Calculated properties

With r2SCAN+rVV10, we obtain for Os(0001)/Ta-ended TaN(10−12) (tungsten carbide type) a W_sep of 4.99 J m⁻², a W_ad (capped at 2γ_metal) of 4.99 J m⁻², an equilibrium contact angle of 68.4 degrees and an interfacial separation of 1.79 Å. Calculations on the hexagonal Si3N4(0001)/CdCl2(0001) interface with r2SCAN+rVV10 yield a W_sep of 0.278 J m⁻², a shortest interfacial contact distance of 2.95 Å and an interface dipole barrier of 0.752 eV. Calculations on the Li3Sb(100)/MgO(100) interface with r2SCAN+rVV10 yield a W_sep of 0.777 J m⁻², a shortest interfacial contact distance of 1.93 Å and an interface dipole barrier of 0.660 eV. With r2SCAN+rVV10, we obtain for the PtCoO2(0001)/Hf5Al3N(0001) interface a W_sep of 6.58 J m⁻², a shortest interfacial contact distance of 2.34 Å and a work function of PtCoO2 minus that of Hf5Al3N of 1.20 eV. With r2SCAN+rVV10, we obtain for the HfTe3(10-1)/La2Zr2O7(110) interface (remark: this method failed a lab check: work of separation) a W_sep of 0.861 J m⁻². Calculations on the cubic CdS(110)/Ge(110) interface with r2SCAN+rVV10 yield a W_sep of 1.61 J m⁻², a shortest interfacial contact distance of 2.35 Å and an interface dipole barrier of 0.0230 eV. With r2SCAN+rVV10, we obtain for the Ar(110)/Ca3SiO(001) interface a W_sep of 0.0731 J m⁻², a shortest interfacial contact distance of 3.16 Å and an interface dipole barrier of -0.705 eV. With r2SCAN+rVV10, we obtain for the NbC(100)/Os(10-10) interface a W_sep of 3.66 J m⁻², a shortest interfacial contact distance of 2.04 Å and a work function of NbC minus that of Os of -1.55 eV. With r2SCAN+rVV10, we obtain for Pm-3m KMgF3(100) on Pnma BaCO3(101) a W_sep of 0.605 J m⁻², a shortest interfacial contact distance of 2.10 Å and an interface dipole barrier of 0.804 eV. With r2SCAN+rVV10, we obtain for P-6m2 NbN(10-11) on Fddd RuGa2(111) (remark: this method failed a lab check: work of separation) a W_sep of 3.20 J m⁻². With r2SCAN+rVV10, we obtain for the Zr3Al3C5(0001)/BAs(111)A interface, fit 2 (remark: this method failed a lab check: work of separation) a W_sep of 2.82 J m⁻². With r2SCAN+rVV10, we obtain for Pbcn FeAl3Si2(001) on P4/nmm LaCuOS(001), fit 2 (remark: this method failed a lab check: work of separation) a W_sep of 2.44 J m⁻².